Simulation summary

| compound | symmetry | system | theory | phonon-limited resistivity at 300 K [μΩ cm] |
|---|---|---|---|---|
| Au2InPt | I4/mmm | - | GGA-PBEsol | 11.8 |
| InSc2Zn | Fm-3m | on the lattice of Sc2ZnAl | GGA-PBEsol | 27.9 |
| IrNbTi2 | P42/mmc | - | GGA-PBEsol | 52.6 |
| NbNiSi | I4/mmm | on the lattice of ZrNiSi | GGA-PBEsol | 37.0 |